Sb3AsTe3 [C2/m], neutral Sb-on-As antisite, 42-atom cell
functional: rev-vdW-DF2
mean density of states in a window of roughly ±0.4 eV centred on E_F: 0.182 states/eV per atom

Sr3MgP [Pm-3m], Se substituting for P, 1 in 8
functional: v2-sregTM
mean density of states in a window of roughly ±0.4 eV centred on E_F: 0.879 states/eV per atom

Hf5Nb3CN7 [Pm], neutral C interstitial, 32-atom cell
functional: r2SCAN+SOC
mean density of states in a window of roughly ±0.4 eV centred on E_F: 0.314 states/eV per atom

rhombohedral C7 Ta5 V2 [R-3m, No. 166], P substitutional on C (P_C) (site 4 of 4), doped with 14.3% phosphorus
functional: BEEF-vdW
mean density of states in a window of roughly ±0.4 eV centred on E_F: 0.449 states/eV per atom